Simulation summary

Calculations on the V_Ti–P complex in AlTi2C in #194 (5 Ti and 7 Al around P, with one Al hop giving V_Al + Al_Ti) with r2SCAN (remark: not checked against measurements; the lone vacancy reconstructs, with one Al atom moved from its own site to a site of Ti) yield a binding energy Eb between the vacancy and the P interstitial (zero-point vibrations omitted, positive if binding is favourable) of 2.82 eV and a ZPE-corrected binding energy of interstitial phosphorus to the vacancy (positive for attraction) of 2.85 eV.

With r2SCAN+rVV10 on rescaled r2SCAN geometries, we obtain for P trapped at a vacancy of Si in TaSi2 in P6222 (P next to 5 Ta and 7 Si) (remark: not checked against measurements) a binding energy Eb between the vacancy and the P interstitial (zero-point vibrations omitted, positive if binding is favourable) of 6.14 eV and a P–vacancy binding energy (relative to interstitial P, positive for attraction, with r2SCAN ZPE correction) of 6.16 eV.

Calculations on the V_Ni–P complex in Al3Ni2 in #164 (phosphorus with 8 Al and 3 Ni in its coordination shell) with r2SCAN (remark: not checked against measurements) yield a binding energy Eb between the vacancy and the P interstitial (zero-point vibrations omitted, positive if binding is favourable) of 0.99 eV and a ZPE-corrected binding energy of interstitial phosphorus to the vacancy (positive for attraction) of 1.00 eV.

With r2SCAN, we obtain for P at a vacancy trap site in tantalum in #229 (nearest neighbors of P: 14 Ta) (remark: not checked against measurements) a binding energy Eb between the vacancy and the P interstitial (zero-point vibrations omitted, positive if binding is favourable) of 3.77 eV and a ZPE-corrected binding energy of interstitial phosphorus to the vacancy (positive for attraction) of 3.83 eV.